Computed values

| Compound | Symmetry | System | Functional | Remark | Result |
|---|---|---|---|---|---|
| ZrTi2C3 | P-3m1 | neutral carbon vacancy defect (Vac_C) | r2SCAN | - | net magnetic moment of the vacancy supercell relative to the pristine supercell 0.00 Bohr magnetons |
| KIn2Sb2 | P63/mmc | - | r2SCAN+rVV10 | - | enthalpy of formation -0.32 eV per atom |
| ZnSnSb2 | I-42d | (110) surface | r2SCAN | on (110), C next to Sn, H to Sb | energy barrier for CH4 dissociation from the molecularly adsorbed state (r²SCAN) 1.72 eV; dissociative adsorption barrier of gas-phase CH4 (r2SCAN) 1.643 eV; r2SCAN dissociative adsorption energy of CH4 (adjacent fragments) 0.28 eV; ETS(CH4 dissociation, r²SCAN) 1.64 eV |
| Ca2Ga3Si | Pmm2 | - | r2SCAN+rVV10 | - | enthalpy of formation -0.58 eV per atom |